With HSE06 with spin–orbit coupling, we obtain for electrons in Ag4Bi3InS8 [R-3m] a Seebeck coefficient α for a doping density of 1e+18/cm³ at 600 K of 13 μV/K, a Seebeck coefficient α for a doping density of 1e+19/cm³ at 600 K of -60 μV/K and a Seebeck coefficient α for a doping density of 1e+20/cm³ at 600 K of -61 μV/K.

With HSE06 with spin–orbit coupling, we obtain for n-type carriers in Sr3GeS4 [No. 31] a Seebeck coefficient α for a doping density of 1e+18/cm³ at 600 K of -569 μV/K, a Seebeck coefficient α for a doping density of 1e+19/cm³ at 600 K of -371 μV/K, a Seebeck coefficient α for a doping density of 1e+20/cm³ at 600 K of -180 μV/K and a Seebeck coefficient α for a doping density of 1e+21/cm³ at 600 K of -75 μV/K.

With HSE06 with spin–orbit coupling, we obtain for p-type conduction in Ga2SbAs [No. 122] a Seebeck coefficient α for a doping density of 1e+18/cm³ at 600 K of 514 μV/K, a Seebeck coefficient α for a doping density of 1e+19/cm³ at 600 K of 319 μV/K, a Seebeck coefficient α for a doping density of 1e+20/cm³ at 600 K of 151 μV/K and a Seebeck coefficient α for a doping density of 1e+21/cm³ at 600 K of 58 μV/K.

With r2SCAN with spin–orbit coupling, we obtain for p-type conduction in AgGa5Se4S4 [No. 111] (remark: The undoped crystal's own electrons and holes change the coefficient by 10 μV/K or more up to 10¹⁸ per cm³ at 900 K, and the second set's often at heavier doping and lower temperature too. Those values hang on the gap, and on giving electrons and holes the same relaxation time. r2SCAN usually makes a gap too narrow. HSE06 gives these bands a gap of 1.49 eV) a Seebeck coefficient α for a doping density of 1e+18/cm³ at 600 K of 686 μV/K, a Seebeck coefficient α for a doping density of 1e+19/cm³ at 600 K of 488 μV/K, a Seebeck coefficient α for a doping density of 1e+20/cm³ at 600 K of 290 μV/K and a Seebeck coefficient α for a doping density of 1e+21/cm³ at 600 K of 100 μV/K.